Calculated properties

HSE12s predicts that a (11-20)-oriented Ni2SbSn surface [P-6m2] (3.9-Å-thick slab) has a theoretical E_gap of 0.00 eV.
HSE06 hybrid DFT gives PdSi [P4/nmm] a theoretical E_gap of 0.00 eV. Experimentally, PdSi (B31, Pnma) has a band gap of 0 eV (a metal, no gap).